the elementary step *RuCl(CO)3 + *AlH3Cl → *RuHCl(CO)3 + *AlH2Cl on the Ru(0001) surface was studied in optB88-vdW//rev-vdW-DF2 (remark: the same calculation in rev-vdW-DF2 missed its lab check; only an estimate, as no saddle converged), where its reaction barrier referenced to the separately adsorbed reactants equals 1.09 eV.

the reaction Mo(Cp)* + O* → Mo(cyclo[CCHCHCHCH])* + OH* on Mo(321) was studied in r2SCAN+rVV10//rev-vdW-DF2 (remark: the same calculation in rev-vdW-DF2 missed its lab check), where its reaction barrier referenced to the separately adsorbed reactants equals 1.24 eV.

the reaction Rh(CH2CHCH2)2* + O* → Rh(CH2CHCH2)* + CH2CH(CH2)O* on Rh(211) was studied in r2SCAN+rVV10//rev-vdW-DF2 (remark: the same calculation in rev-vdW-DF2 missed its lab check; the path may rise further; a much lower path may exist; only an estimate, as no saddle converged; the slab's lower magnetic state isn't used), where its reaction barrier referenced to the separately adsorbed reactants equals 2.57 eV.

the step in which adsorbed WHF5 and adsorbed H react to give adsorbed WF5 and adsorbed H2 on W(110) was studied in RPBE//rev-vdW-DF2 (remark: only an estimate, as no saddle converged), where its reaction barrier referenced to the separately adsorbed reactants equals 0.71 eV.

Within RPBE//rev-vdW-DF2, the reaction Ir(CH3)F5* + H* → IrF5* + CH4* on Al/Ir-terminated IrAl(110) (remark: only an estimate, as no saddle converged) is found to have a reaction barrier referenced to the separately adsorbed reactants of 1.01 eV.

the step in which adsorbed CH3CO and adsorbed O react to give adsorbed CH2CO and adsorbed OH on Ir(211) was studied in rev-vdW-DF2 (remark: this method missed its lab check; the barrier may be too low, as DFT didn't follow the whole path), where its reaction barrier referenced to the separately adsorbed reactants equals 1.58 eV.

Within RPBE//rev-vdW-DF2, Al(CH3)2Cl* + ScI3* -> Al(CH3)2ClI* + ScI2* on Al/Sc-terminated Al3Sc (111) (remark: only an estimate, as no saddle converged) is found to have a reaction barrier referenced to the separately adsorbed reactants of 1.56 eV.

Within rev-vdW-DF2, the reaction Ti(N(CH3)2)3(Cp)* + H* → Ti(N(CH3)2)3* + CpH* on Si-terminated C54-TiSi2(111) (remark: this method missed its lab check; the saddle is only one stage's, and another may be higher; DFT didn't follow the whole path) is found to have a reaction barrier referenced to the separately adsorbed reactants of 1.98 eV.

Within r2SCAN+rVV10//rev-vdW-DF2, the conversion of NH3* and O* into NH2* and OH* over the silicon-terminated (10-11) facet of hexagonal MoSi2 (remark: the same calculation in rev-vdW-DF2 missed its lab check; a lower minimum lies just before the saddle) is found to have a reaction barrier referenced to the separately adsorbed reactants of 0.00 eV.

the reaction Al(N(CH3)2)3* + TaBr5* → Al(N(CH3)2)3Br* + TaBr4* on Al-terminated Al3Ta(110) was studied in optB88-vdW//rev-vdW-DF2 (remark: the same calculation in rev-vdW-DF2 missed its lab check), where its reaction barrier referenced to the separately adsorbed reactants equals 1.00 eV.

Within r2SCAN+rVV10//rev-vdW-DF2, the reaction TiCl* + H* → Ti* + HCl* on N/Ti-terminated TiN(100) (remark: the same calculation in rev-vdW-DF2 missed its lab check; the saddle is only one stage's, and another may be higher; freeing the products takes more than this barrier; DFT didn't follow the whole path; a reactant or product has no intact minimum) is found to have a reaction barrier referenced to the separately adsorbed reactants of 2.33 eV.